Computed values

At the r²SCAN level, La5Cu4Zn in P4/mmm shows a L* of 79, a CIELAB red-green coordinate a* of -2, a CIELAB yellow-blue coordinate b* of 0.00 and a metric chroma C*ab of 2.
At the r2SCAN+rVV10 level, V3S2 in I4/mmm shows a L* of 73, a CIELAB red-green coordinate a* of 2, a CIELAB yellow-blue coordinate b* of -1 and a metric chroma C*ab of 3.